Simulation summary

Ge3Si10Sn [R3m]; HSE; density of states within about 0.4 eV of the Fermi energy 0.050 states/eV per atom
CuSn4 [P4/nbm], (100) surface, 6.3 Å film; r²SCAN (remark: doubtful); vacuum work function 4.18 eV
Hf2MgO5 [Cmcm], (001) surface, 10.4 Å film; LAK; valence band maximum below the vacuum level 5.73 eV
ordered In0.8Al0.2N [Cm], (010) surface, 6.9 Å film; r²SCAN; calculated min. direct gap 0.924 eV
TiCu3Ag5 [Imm2]; r²SCAN; volume 15.4 Å³/atom
CdN2Ti [Pna21]; HSE; volume 13.9 Å³/atom
Ac3Cs4Te8Y [C2/m]; GGA-PBEsol; calculated electronic band gap 1.54 eV
HfNi6Si6 [P6/mmm]; SevenNet-0 (machine-learned potential); lowest optical phonon frequency at Γ (imaginary shown as negative) -61.82 cm⁻¹